Calculated properties

[r2SCAN+D3(BJ)] tetragonal beryllium selenide (BeSe) [P4/nmm], neutral interstitial H, 64-atom simulation cell: total magnetization of the cell = 1 μ_B
[DFT-r2SCAN] CaGeO₃ wollastonite [P1̄], Pt at the Ge position (site 2 of 3), substitution level 1/6: total magnetization of the cell = 2 μ_B, maximum atom-resolved spin moment = 0.698 μ_B
[DFT-PBEsol] tetragonal SiO₂ [I4̄2d], Au at the Si position, substitution level 1/16: total magnetization of the cell = 1 μ_B, maximum atom-resolved spin moment = 0.216 μ_B
[DFT-r2SCAN] cubic lithium copper titanium telluride (LiCu₃TiTe₄) [P4̄3m], Mn at the Li position, substitution level 1/4: total magnetization of the cell = 4 μ_B
[DFT-PBEsol] rhombohedral rubidium chromium selenide (RbCrSe₂) [R3m], neutral Se-site vacancy (site 2 of 2), 28-atom simulation cell: total magnetization of the cell = 23 μ_B, maximum atom-resolved spin moment = 3.094 μ_B
[DFT-r2SCAN] alpha-PbO2-type GeO₂, Na at the Ge position, substitution level 1/16: total magnetization of the cell = 3 μ_B, maximum atom-resolved spin moment = 0.581 μ_B
[r2SCAN+D3(BJ)] triclinic CaSi₂O₅, In at the Si position (site 5 of 5), substitution level 1/8: total magnetization of the cell = 1 μ_B, maximum atom-resolved spin moment = 0.522 μ_B
[DFT-HSE06] Mg₂SeI₂, Cl at the Se position in a sheet, substitution level 1/9 (remark: doubtful): total magnetization of the cell = 1 μ_B
[DFT-r2SCAN] orthorhombic Si₂CN₄ [Aea2], Mn at the Si position, with 25% manganese: total magnetization of the cell = 3 μ_B
[DFT-r2SCAN] H2Cu3O2F4 [P21/c], neutral Cu vacancy (site 2 of 2), 44-atom cell (remark: not the ground state): total magnetization of the cell = 11 μ_B, maximum atom-resolved spin moment = 1.094 μ_B
[HISS] tetragonal tin copper chromium selenide (SnCuCr₄Se₈) [I4̄m2], Cl at the Se position (next to 3 Cr and 1 Cu), substitution level 1/16: total magnetization of the cell = 24.87 μ_B, maximum atom-resolved spin moment = 3.303 μ_B
[SCAN0] monoclinic GeCu₂O₄ [C2/c], Nb at the Ge position, substitution level 1/4 (remark: doubtful): total magnetization of the cell = 0.250 μ_B, maximum atom-resolved spin moment = 0.743 μ_B
[PBEsol+SOC] Mg2C [Fm-3m], Mn substituting for Mg, 1 in 32: total magnetization of the cell = 5.001 μ_B, maximum atom-resolved spin moment = 3.814 μ_B, maximum magnitude of the site-projected orbital moment = 0.003 μ_B
[DFT-HSE06] hexagonal tungsten iron phosphide (W₂Fe₃P) [P6₃/mmc], S at the P position, substitution level 1/6: total magnetization of the cell = 47.45 μ_B, maximum atom-resolved spin moment = 2.756 μ_B
[r2SCAN+rVV10] monoclinic ZrVO₄F [C2/m], neutral antisite Zr on the vanadium sublattice, 28-atom simulation cell: total magnetization of the cell = 1 μ_B, maximum atom-resolved spin moment = 0.417 μ_B
[DSH] orthorhombic lanthanum scandium oxide (La₃ScO₆) [Amm2], F at the O position (next to 2 Sc), substitution level 1/18: total magnetization of the cell = 1 μ_B, maximum atom-resolved spin moment = 0.100 μ_B